Computed values

DFT-r2SCAN run on tetragonal Zn6Au2Ba (space group P4/mmm) finished: N_5d(EF) of Ba in states/(eV·Ba atom) = 0.61, N_5d(EF) of Au in states/(eV·Au atom) = 0.066, N_3d(EF) of Zn in states/(eV·Zn atom) = 0.005
r²SCAN+U shifted to the HSE06 gap run on tetragonal AuFeO4 (space group I4_1md) finished: refractive index in the long-wavelength limit = 3.13, electronic contribution to the dielectric constant = 9.78, index of refraction n for 589 nm light = 3.99, optical birefringence (λ → ∞) = 0.188, optical birefringence at 589 nm = 0.065, photon energy at which the direct absorption coefficient reaches 1 μm⁻¹ = 2.03 eV